Computed values

r2SCAN+rVV10 gives Au1 Cr1 Te2 [R-3m] a V_zz(Cr) of 1.55 ×10²¹ V/m², an electric field gradient asymmetry η at the chromium nucleus of 0.00, a Cr NQCC (absolute value) of 5.61 MHz, a highest-frequency Cr NQR line of 2.80 MHz, a V_zz(Te) of 16.5 ×10²¹ V/m² and an electric field gradient asymmetry η at the tellurium nucleus of 0.00.

r2SCAN meta-GGA gives C2 Fe1 La1 Mn1 [I-4m2] a V_zz(La) of -18.4 ×10²¹ V/m², an electric field gradient asymmetry η at the lanthanum nucleus of 0.00, a La NQCC (absolute value) of 91.8 MHz, a highest-frequency La NQR line of 19.7 MHz, a V_zz(Mn) of 4.14 ×10²¹ V/m² and an electric field gradient asymmetry η at the manganese nucleus of 0.00.

r2SCAN meta-GGA predicts that Eu1 Nb8 O14 [Pbam] has a V_zz(Eu) of -11.6 ×10²¹ V/m², an electric field gradient asymmetry η at the europium nucleus of 0.26, a Eu NQCC (absolute value) of 254 MHz and a highest-frequency Eu NQR line of 75.3 MHz.

r2SCAN meta-GGA gives Ga3 Si1 Sr3 [C2/m] a V_zz(Si) of 1.34 ×10²¹ V/m² and an electric field gradient asymmetry η at the silicon nucleus of 0.48.

r2SCAN+rVV10 predicts that Zn2GaCr3Te8 [R-3m] has a V_zz(Zn) of 0.36 ×10²¹ V/m², an electric field gradient asymmetry η at the zinc nucleus of 0.00, a Zn NQCC (absolute value) of 1.05 MHz, a highest-frequency Zn NQR line of 0.315 MHz, a V_zz(Ga) of -0.46 ×10²¹ V/m² and an electric field gradient asymmetry η at the gallium nucleus of 0.00.

r2SCAN+U+rVV10 gives Br6 Sn2 V1 [P2_1/c] a V_zz(Sn) of -8.74 ×10²¹ V/m², an electric field gradient asymmetry η at the tin nucleus of 0.66, a V_zz(V) of 0.76 ×10²¹ V/m², an electric field gradient asymmetry η at the vanadium nucleus of 0.67, a V NQCC (absolute value) of 0.959 MHz and a highest-frequency V NQR line of 0.196 MHz.

r2SCAN+rVV10 predicts that CrSeBr (chromium selenide bromide) [Pmmn] has a V_zz(Cr) of 2.92 ×10²¹ V/m², an electric field gradient asymmetry η at the chromium nucleus of 0.37, a Cr NQCC (absolute value) of 10.6 MHz, a highest-frequency Cr NQR line of 5.41 MHz, a V_zz(Se) of 5.23 ×10²¹ V/m² and an electric field gradient asymmetry η at the selenium nucleus of 0.95.

r2SCAN meta-GGA predicts that RhPt4Cu3 [I4/mmm] has a V_zz(Rh) of 2.54 ×10²¹ V/m² and an electric field gradient asymmetry η at the rhodium nucleus of 0.00.

r2SCAN meta-GGA predicts that Ge6 Mo1 V2 [C222] has a V_zz(V) of 0.89 ×10²¹ V/m², an electric field gradient asymmetry η at the vanadium nucleus of 0.36, a V NQCC (absolute value) of 1.12 MHz, a highest-frequency V NQR line of 0.236 MHz, a V_zz(Mo) of -1.33 ×10²¹ V/m² and an electric field gradient asymmetry η at the molybdenum nucleus of 0.67.

r2SCAN meta-GGA gives Ge1 Pt2 [Pnma] a V_zz(Ge) of 7.43 ×10²¹ V/m², an electric field gradient asymmetry η at the germanium nucleus of 0.81, a Ge NQCC (absolute value) of 35.2 MHz and a highest-frequency Ge NQR line of 5.54 MHz.

r2SCAN+rVV10 predicts that As1 Ba2 Ga1 Ge1 [Pmmn] has a V_zz(Ba) of 2.11 ×10²¹ V/m², an electric field gradient asymmetry η at the barium nucleus of 0.72, a Ba NQCC (absolute value) of 12.1 MHz, a highest-frequency Ba NQR line of 6.53 MHz, a V_zz(Ga) of 11.5 ×10²¹ V/m² and an electric field gradient asymmetry η at the gallium nucleus of 0.13.

r2SCAN+rVV10 predicts that Cs2 Mn1 S4 Sn1 [Fddd] has a V_zz(Cs) of 5.36 ×10²¹ V/m², an electric field gradient asymmetry η at the cesium nucleus of 0.46, a Cs NQCC (absolute value) of 0.445 MHz, a highest-frequency Cs NQR line of 0.093 MHz, a V_zz(Mn) of -1.28 ×10²¹ V/m² and an electric field gradient asymmetry η at the manganese nucleus of 0.01.

r2SCAN meta-GGA gives AgBiP2O7 [P21/c] a V_zz(Ag) of 7.08 ×10²¹ V/m², an electric field gradient asymmetry η at the silver nucleus of 0.97, a V_zz(Bi) of -18.9 ×10²¹ V/m², an electric field gradient asymmetry η at the bismuth nucleus of 0.65, a Bi NQCC (absolute value) of 193 MHz and a highest-frequency Bi NQR line of 31.1 MHz.

r2SCAN+rVV10 predicts that In2 P4 Sr3 [C2/c] has a V_zz(In) of 3.15 ×10²¹ V/m², an electric field gradient asymmetry η at the indium nucleus of 0.63, an In NQCC (absolute value) of 58.8 MHz and a highest-frequency In NQR line of 9.47 MHz.

r2SCAN+rVV10 gives K2 Pb1 S4 Sn1 [Pmn2_1] a V_zz(Sn) of 6.18 ×10²¹ V/m² and an electric field gradient asymmetry η at the tin nucleus of 0.55.

r2SCAN meta-GGA predicts that FeRh3Ir12 [P4/mmm] has a V_zz(Fe) of 0.57 ×10²¹ V/m² and an electric field gradient asymmetry η at the iron nucleus of 0.47.

r2SCAN meta-GGA predicts that Fe1 Ru5 Sc6 [Immm] has a V_zz(Fe) of 8.13 ×10²¹ V/m² and an electric field gradient asymmetry η at the iron nucleus of 0.01.

r2SCAN+rVV10 gives Au1 Pd1 Sb2 Sr2 [P-6m2] a V_zz(Sr) of -0.58 ×10²¹ V/m², an electric field gradient asymmetry η at the strontium nucleus of 0.00, a Sr NQCC (absolute value) of 4.31 MHz, a highest-frequency Sr NQR line of 0.719 MHz, a V_zz(Pd) of 4.24 ×10²¹ V/m² and an electric field gradient asymmetry η at the palladium nucleus of 0.00.

r2SCAN meta-GGA gives Al1 La2 Rh2 [Cmce] a V_zz(La) of -11.1 ×10²¹ V/m², an electric field gradient asymmetry η at the lanthanum nucleus of 0.40, a La NQCC (absolute value) of 55.1 MHz, a highest-frequency La NQR line of 11.6 MHz, a V_zz(Rh) of 11.3 ×10²¹ V/m² and an electric field gradient asymmetry η at the rhodium nucleus of 0.83.

r2SCAN meta-GGA predicts that H5 Nb1 Sr1 [Pnnm] has a V_zz(Sr) of -3.44 ×10²¹ V/m², an electric field gradient asymmetry η at the strontium nucleus of 0.66, a Sr NQCC (absolute value) of 25.4 MHz, a highest-frequency Sr NQR line of 4.07 MHz, a V_zz(Nb) of -4.71 ×10²¹ V/m² and an electric field gradient asymmetry η at the niobium nucleus of 0.20.

r2SCAN meta-GGA predicts that Mg2 Mn1 Pd4 Sb1 [R-3m] has a V_zz(Mg) of 0.07 ×10²¹ V/m², an electric field gradient asymmetry η at the magnesium nucleus of 0.00, a Mg NQCC (absolute value) of 0.336 MHz, a highest-frequency Mg NQR line of 0.101 MHz, a V_zz(Mn) of 0.23 ×10²¹ V/m² and an electric field gradient asymmetry η at the manganese nucleus of 0.00.

r2SCAN meta-GGA gives Ba2 Pd6 Si1 Sn1 [C2/m] a V_zz(Si) of -4.29 ×10²¹ V/m² and an electric field gradient asymmetry η at the silicon nucleus of 0.29.

r2SCAN meta-GGA predicts that Co1 Mn3 Si1 [P2_13] has a V_zz(Mn) of 4.28 ×10²¹ V/m², an electric field gradient asymmetry η at the manganese nucleus of 0.63, a Mn NQCC (absolute value) of 34.2 MHz, a highest-frequency Mn NQR line of 9.61 MHz, a V_zz(Co) of 3.15 ×10²¹ V/m² and an electric field gradient asymmetry η at the cobalt nucleus of 0.19.

r2SCAN meta-GGA gives Co1 Fe4 Si1 [P4/mmm] a V_zz(Co) of -0.39 ×10²¹ V/m², an electric field gradient asymmetry η at the cobalt nucleus of 0.00, a Co NQCC (absolute value) of 3.95 MHz, a highest-frequency Co NQR line of 0.846 MHz, a V_zz(Si) of -0.90 ×10²¹ V/m² and an electric field gradient asymmetry η at the silicon nucleus of 0.00.

r2SCAN meta-GGA gives Ga1 Mg1 Rh2 Sc4 [R-3m] a V_zz(Ga) of 1.31 ×10²¹ V/m², an electric field gradient asymmetry η at the gallium nucleus of 0.00, a Ga NQCC (absolute value) of 5.41 MHz and a highest-frequency Ga NQR line of 2.70 MHz.

r2SCAN meta-GGA predicts that V6CrNi [Cmmm] has a V_zz(Cr) of 4.99 ×10²¹ V/m², an electric field gradient asymmetry η at the chromium nucleus of 0.09, a Cr NQCC (absolute value) of 18.1 MHz, a highest-frequency Cr NQR line of 9.07 MHz, a V_zz(Ni) of -2.03 ×10²¹ V/m² and an electric field gradient asymmetry η at the nickel nucleus of 0.55.

r2SCAN meta-GGA gives Ir1 Si2 Sr1 [Cmcm] a V_zz(Sr) of 2.94 ×10²¹ V/m², an electric field gradient asymmetry η at the strontium nucleus of 0.18, a Sr NQCC (absolute value) of 21.7 MHz and a highest-frequency Sr NQR line of 3.61 MHz.

r2SCAN+rVV10 predicts that As1 Ba2 Pd2 Sb1 [P-6m2] has a V_zz(Ba) of -5.98 ×10²¹ V/m², an electric field gradient asymmetry η at the barium nucleus of 0.00, a Ba NQCC (absolute value) of 34.1 MHz, a highest-frequency Ba NQR line of 17.1 MHz, a V_zz(Sb) of -14.9 ×10²¹ V/m² and an electric field gradient asymmetry η at the antimony nucleus of 0.00.

r2SCAN meta-GGA predicts that As1 Mg2 P3 Si2 [C2] has a V_zz(Mg) of 1.32 ×10²¹ V/m², an electric field gradient asymmetry η at the magnesium nucleus of 0.12, a Mg NQCC (absolute value) of 6.36 MHz, a highest-frequency Mg NQR line of 1.90 MHz, a V_zz(Si) of 0.40 ×10²¹ V/m² and an electric field gradient asymmetry η at the silicon nucleus of 0.22.

r2SCAN meta-GGA gives Ga3 Ni1 Sc2 [Cm] a V_zz(Ni) of -2.17 ×10²¹ V/m², an electric field gradient asymmetry η at the nickel nucleus of 0.80, a Ni NQCC (absolute value) of 8.51 MHz and a highest-frequency Ni NQR line of 4.68 MHz.

r2SCAN+rVV10 gives C20H26Cl4F2N8P4 [P-1] a V_zz(F) of 27.1 ×10²¹ V/m² and an electric field gradient asymmetry η at the fluorine nucleus of 0.15.

r2SCAN+U gives Cl2 Cu1 O6 Se2 Sr2 [P2_1/c] a V_zz(Sr) of -4.59 ×10²¹ V/m², an electric field gradient asymmetry η at the strontium nucleus of 0.30, a Sr NQCC (absolute value) of 33.9 MHz, a highest-frequency Sr NQR line of 5.60 MHz, a V_zz(Cu) of -18.5 ×10²¹ V/m² and an electric field gradient asymmetry η at the copper nucleus of 0.06.